Computed values

According to r2SCAN-D4/SMD//B3LYP-D4, the aqueous cleavage of the Si-Si bond of Si(OSiH3)(SiH3)2-SiH3 (a cluster model of silicon under its native oxide) by water (extra explicit H2O: 3, medium: pure water, mechanism: associative) (remark: this method missed its lab check) has a Gibbs free energy of association of the separated reactants into the reactant complex at 25 °C of 24.7 kJ mol⁻¹, a G_rel of the 1st TS (Si–O formation with 2-fold H transfer, 25 °C, separated reactants as reference) of 87.1 kJ mol⁻¹, a Gibbs free energy of the first intermediate (adduct) relative to the separated reactants at 25 °C of 87.5 kJ mol⁻¹, a free energy of the second transition state (Si–Si bond breaking) with respect to the isolated reactants at 25 °C of 106.5 kJ mol⁻¹, a G(INT2) − G(separated reactants) at 25 °C (bond broken, new group on the center) of 93.4 kJ mol⁻¹ and a free energy of the product complex with respect to the isolated reactants at 25 °C of -63.0 kJ mol⁻¹.
According to ωB97M-V/SMD//B3LYP-D4, the aqueous cleavage of the W-O bond of WO2(OH)-OWO2OH (a cluster model of WO3) by OH⁻ (3 further explicit waters, etchant at 1 mol/L, hydrolysis) (remark: this method missed its lab check; includes the metal's uptake of water; the metal may hold too few waters; forms with a further bridge, which can be much lower, were left out) has a Gibbs free energy of association of the separated reactants into the reactant complex at 25 °C of -118.5 kJ mol⁻¹, a Gibbs free energy of activation for W–O bond cleavage at 25 °C relative to the separated reactants of -67.8 kJ mol⁻¹ and a free energy of the product complex with respect to the isolated reactants at 25 °C of -75.4 kJ mol⁻¹.
At the LC-ωPBE-D3(BJ)/SMD//B3LYP-D4 level, the aqueous cleavage of the Si-C bond of Si(OH)3-CH2SiH3 (a cluster model of SiC or SiCO) by water (helped by ethylenediamine) (3 further explicit waters, etchant at 1 mol/L, associative path) (remark: this method missed its lab check) shows a Gibbs free energy of association of the separated reactants into the reactant complex at 25 °C of 5.0 kJ mol⁻¹, a G(TS1) − G(separated reactants) for Si–O bond formation with H transfer at 25 °C of 61.9 kJ mol⁻¹, a Gibbs free energy change for forming the intermediate adduct from the separated reactants at 25 °C of 47.3 kJ mol⁻¹, a G(TS2) − ΣG(isolated reactants) for Si–C bond breaking with H transfer at 25 °C of 129.1 kJ mol⁻¹ and a free energy of the product complex with respect to the isolated reactants at 25 °C of -75.1 kJ mol⁻¹.
At the LC-ωPBE-D3(BJ)/SMD//B3LYP-D4 level, the breaking of the Si-C bond in a cluster model of SiC or SiCO, Si(OH)3-CH2SiH3, through acid hydrolysis with H3O⁺ in water (1 further explicit water, etchant at 1 mol/L, dissociative path) (remark: this method missed its lab check; with so few waters the separated reactants lie too high, so the etchant seems too reactive) shows a Gibbs free energy of association of the separated reactants into the reactant complex at 25 °C of 23.6 kJ mol⁻¹, a free energy of activation for step 1 (hydrogen transfer) relative to the separate reactants at 25 °C of 151.2 kJ mol⁻¹, a free energy of INT1 (bond still intact) relative to isolated reactants at 25 °C of 127.9 kJ mol⁻¹, a G_rel of Int2 (bond cleaved without replacement, T = 25 °C, isolated reactants as zero) of 108.9 kJ mol⁻¹ and a free energy of the product complex with respect to the isolated reactants at 25 °C of -28.2 kJ mol⁻¹.
According to r2SCAN-D4/SMD//B3LYP-D4, the aqueous cleavage of the Si-O bond of SiF3-OB(OH)3⁻ (a cluster model of borosilicate glass) by water (3 further explicit waters, in pure water, associative path) (remark: this method missed its lab check) has a Gibbs free energy of association of the separated reactants into the reactant complex at 25 °C of 3.9 kJ mol⁻¹, a free energy of the Si–O bond-forming transition state TS1 relative to the isolated reactants at 25 °C of 19.6 kJ mol⁻¹, a Gibbs free energy of the first intermediate (adduct) relative to the separated reactants at 25 °C of 11.8 kJ mol⁻¹, a relative free energy at 25 °C of the adduct formed as the second intermediate, with the sum of the isolated reactants set to zero of -9.8 kJ mol⁻¹, a G_rel of the 3rd TS (H transfer, T = 25 °C, zero at separated reactants) of 5.9 kJ mol⁻¹ and a Gibbs energy ΔG at 25 °C of the third intermediate (an adduct) referenced to infinitely separated reactants of -0.6 kJ mol⁻¹.
According to r2SCAN-D4/SMD//B3LYP-D4, the aqueous cleavage of the Si-F bond of Si(SiH3)3-F (a cluster model of silicon after a halogen's etch) by water (helped by NH4⁺) (3 further explicit waters, etchant at 1 mol/L, direct path with no adduct) (remark: this method missed its lab check) has a Gibbs free energy of association of the separated reactants into the reactant complex at 25 °C of 28.4 kJ mol⁻¹, a ΔG(TS) vs. isolated reactants at 25 °C (Si–O formation, Si–F scission, 4 H transfers) of 73.7 kJ mol⁻¹ and a free energy of the product complex with respect to the isolated reactants at 25 °C of 31.2 kJ mol⁻¹.
At the ωB97M-V/C-PCM//B3LYP-D4 level, the aqueous cleavage of the Sn-O bond of Sn(OH)3-OSn(OH)3 (a cluster model of SnO2) by two HF (3 further explicit waters, etchant at 1 mol/L, its parts already together, a path on which the metal first binds the new group) (remark: this method missed its lab check; includes the metal's uptake of water; the metal may hold too few waters; forms with a further bridge, which can be much lower, were left out) shows a Gibbs free energy of association of the separated reactants into the reactant complex at 25 °C of -81.2 kJ mol⁻¹, a G(TS1) − G(separated reactants) for Sn–F bond formation with H transfer at 25 °C of -75.9 kJ mol⁻¹, a Gibbs free energy of the first intermediate (bond intact, new non-water ligand on the metal) relative to the separated reactants at 25 °C of -143.6 kJ mol⁻¹, a G_rel of the second TS (H transfer and Sn–F bond formation, 25 °C, zero at the isolated reactants) of -103.9 kJ mol⁻¹, a Gibbs energy of the 2nd intermediate with respect to the infinitely separated reactants at 25 °C (bond retained, new group other than water coordinated to the metal) of -175.2 kJ mol⁻¹ and a Gibbs free energy of TS3 (Sn-O bond cleavage) relative to the separated reactants at 25 °C of -100.5 kJ mol⁻¹.
At the LC-ωPBE-D3(BJ)/SMD//B3LYP-D4 level, the aqueous cleavage of the Si-O bond of Si(OSiH3)2F-OSiH3 (a cluster model of SiO2) by water (helped by NH4⁺) (3 further explicit waters, etchant at 1 mol/L, associative path) (remark: this method missed its lab check) shows a Gibbs free energy of association of the separated reactants into the reactant complex at 25 °C of 35.5 kJ mol⁻¹, a free energy of the Si–O bond-forming transition state TS1 relative to the isolated reactants at 25 °C of 56.9 kJ mol⁻¹, a Gibbs free energy of the first intermediate (adduct) relative to the separated reactants at 25 °C of 45.5 kJ mol⁻¹, a relative free energy at 25 °C of the adduct formed as the second intermediate, with the sum of the isolated reactants set to zero of 63.2 kJ mol⁻¹, a Gibbs energy ΔG at 25 °C of the third intermediate (an adduct) referenced to infinitely separated reactants of 63.2 kJ mol⁻¹ and a free energy of the product complex with respect to the isolated reactants at 25 °C of 34.9 kJ mol⁻¹.
According to ωB97M-V/SMD//B3LYP-D4, OH⁻-mediated Ga–O bond scission in the Ga2O3 model cluster GaF2(H2O)-OGa(OH)2(H2O) in water (1 M etchant, +3 explicit H2O, hydrolytic cleavage) (remark: this method missed its lab check; includes the metal's uptake of water; the metal may hold too few waters; forms with a further bridge, which can be much lower, were left out) has a Gibbs free energy of association of the separated reactants into the reactant complex at 25 °C of -73.6 kJ mol⁻¹, a Gibbs free energy of activation for Ga–O bond cleavage at 25 °C relative to the separated reactants of -43.0 kJ mol⁻¹ and a free energy of the product complex with respect to the isolated reactants at 25 °C of -53.4 kJ mol⁻¹.
According to PBE0-D3(BJ)/SMD//B3LYP-D4, the aqueous cleavage of the Si-Br bond of SiH2(SiH3)-Br (a cluster model of silicon after a halogen's etch) by HF2⁻ (3 further explicit waters, etchant at 1 mol/L, associative path) (remark: this method missed its lab check) has a Gibbs free energy of association of the separated reactants into the reactant complex at 25 °C of 33.9 kJ mol⁻¹, a Gibbs free energy change for forming the intermediate adduct from the separated reactants at 25 °C of -20.2 kJ mol⁻¹, a Gibbs energy of the second transition state relative to the separated reactants (Si-O forms and Si-Br breaks, 25 °C) of 5.2 kJ/mol and a free energy of the product complex with respect to the isolated reactants at 25 °C of -34.0 kJ mol⁻¹.
According to ωB97M-V/SMD//B3LYP-D4, the aqueous cleavage of the Si-Si bond of Si(SiH3)F2-SiH3 (a cluster model of silicon) by acid hydrolysis with H3O⁺ (3 further explicit waters, etchant at 1 mol/L, direct path with no adduct) (remark: this method missed its lab check; probably too high, as the hydronium must stay beside the bond) has a Gibbs free energy of association of the separated reactants into the reactant complex at 25 °C of 36.7 kJ mol⁻¹, a Gibbs energy of the transition state relative to the separated reactants (Si-O forms, Si-Si breaks and H transfer, 25 °C) of 150.3 kJ/mol and a free energy of the product complex with respect to the isolated reactants at 25 °C of -76.0 kJ mol⁻¹.
According to DLPNO-CCSD(T)/CBS//B3LYP-D4 plus ωB97M-V/SMD solvation, the aqueous Si(SiH3)3–Cl + F⁻ reaction (Si–Cl scission, cluster model of Si after halogen etching) (associative attack at 1 molar etchant, with 2 more water molecules included explicitly) (remark: this method missed its lab check) has a Gibbs free energy of association of the separated reactants into the reactant complex at 25 °C of 33.2 kJ mol⁻¹, a Gibbs free energy change for forming the intermediate adduct from the separated reactants at 25 °C of -33.9 kJ mol⁻¹ and a free energy of the product complex with respect to the isolated reactants at 25 °C of -47.6 kJ mol⁻¹.
According to LC-ωPBE-D3(BJ)/SMD//B3LYP-D4, the cleavage of the Si–O bond in the Ga silicate model cluster Si(OH)3-OGa(OH)2(H2O) by aqueous HF2⁻ (associative attack at 1 molar etchant, with 3 more water molecules included explicitly) (remark: this method missed its lab check; includes the metal's uptake of water; the metal may hold too few waters; forms with a further bridge, which can be much lower, were left out) has a Gibbs free energy of association of the separated reactants into the reactant complex at 25 °C of -9.1 kJ mol⁻¹, a Gibbs free energy of the first intermediate (adduct) relative to the separated reactants at 25 °C of 34.0 kJ mol⁻¹, a ΔG(separated reactants → TS2) at 25 °C with 2 H transfers in TS2 of 31.5 kJ mol⁻¹, a relative free energy at 25 °C of the adduct formed as the second intermediate, with the sum of the isolated reactants set to zero of 9.6 kJ mol⁻¹, a Gibbs free energy of TS3 (Si-O bond cleavage) relative to the separated reactants at 25 °C of 22.8 kJ mol⁻¹ and a free energy of the product complex with respect to the isolated reactants at 25 °C of -7.7 kJ mol⁻¹.
According to ωB97M-V/C-PCM//B3LYP-D4, acid hydrolysis of the Si–O bond in the SiO2 cluster model Si(OH)3-OSi(OH)3 by aqueous H3O⁺ (1 further explicit water, etchant at 1 mol/L, associative path) (remark: this method missed its lab check; with so few waters the separated reactants lie too high, so the etchant seems too reactive) has a Gibbs free energy of association of the separated reactants into the reactant complex at 25 °C of 16.1 kJ mol⁻¹, a Gibbs free energy change for forming the intermediate adduct from the separated reactants at 25 °C of 64.7 kJ mol⁻¹, a ΔG‡ of the second TS (Si–O scission with H transfer, 25 °C) measured from the separated reactants of 73.3 kJ mol⁻¹ and a free energy of the product complex with respect to the isolated reactants at 25 °C of 38.1 kJ mol⁻¹.
At the ωB97M-V/C-PCM//B3LYP-D4 level, the aqueous oxidation of the Si-Si bond of Si(OH)3-SiH2BH3⁻ (a cluster model of boron-doped silicon) by peracetic acid (concerted oxidation with 3 additional explicit waters, etchant concentration 1 mol L⁻¹) (remark: this method missed its lab check) shows a Gibbs free energy of association of the separated reactants into the reactant complex at 25 °C of 13.3 kJ mol⁻¹, a Gibbs energy of the transition state relative to the separated reactants (2 Si-O bonds form, Si-Si breaks, O-O breaks and 2 H transfers, 25 °C) of 96.6 kJ/mol and a free energy of the product complex with respect to the isolated reactants at 25 °C of -541.4 kJ mol⁻¹.
According to LC-ωPBE-D3(BJ)/SMD//B3LYP-D4, aqueous Nb-O scission with H3PO4 as the etching species (NbO(OH)2-ONbO(OH)2 cluster for Nb2O5) (with 3 extra explicit water molecules and 1 M etchant, route where the new group first attaches to the metal) (remark: this method missed its lab check; includes the metal's uptake of water; the metal may hold too few waters; forms with a further bridge, which can be much lower, were left out) has a Gibbs free energy of association of the separated reactants into the reactant complex at 25 °C of 7.3 kJ mol⁻¹, a free energy of the Nb–O bond-forming transition state TS1 relative to the isolated reactants at 25 °C of 12.2 kJ mol⁻¹, a Gibbs free energy of the first intermediate (bond intact, new non-water ligand on the metal) relative to the separated reactants at 25 °C of -7.6 kJ mol⁻¹, a Gibbs energy of the 2nd intermediate with respect to the infinitely separated reactants at 25 °C (bond retained, new group other than water coordinated to the metal) of -49.8 kJ mol⁻¹, a G(TS3, 2 H transfers) − ΣG(isolated reactants) at 25 °C of -29.9 kJ mol⁻¹ and a G(INT3) − G(separated reactants) at 25 °C with the bond intact and a new non-water group bound to the metal of -31.1 kJ mol⁻¹.